Within r2SCAN, HfO2 in P21/c, #14 (baddeleyite structure, axes a < b < c, β = 100°, in compression along [001], other stresses relaxed) is found to have a Hf-O bond length (most elongated or least shortened bond) under a compressive strain of 0% of 2.043 Å, a Hf-O bond length (most elongated or least shortened bond) under a compressive strain of 0.8% of 2.047 Å, a Hf-O bond length (most elongated or least shortened bond) under a compressive strain of 2% of 2.055 Å, a Hf-O bond length (most elongated or least shortened bond) under a compressive strain of 4% of 2.067 Å, a Hf-O bond length (most elongated or least shortened bond) under a compressive strain of 6% of 2.079 Å and a Hf-O bond length (most elongated or least shortened bond) under a compressive strain of 8% of 2.090 Å.